DFT results

When a rearranged form of bare monoclinic ZrO2(001), after replacing 11.2 O per nm² by S (1.07 nm² cell) is calculated with r²SCAN+rVV10 (remark: a rebuilt layer, which a real surface needn't reach; from a provisional projection), the mean S-Zr ICOHP for added S bonded to 3 Zr is -3.60 eV and the mean ICOBI per S–Zr bond, added S with 3 Zr neighbours is 0.68.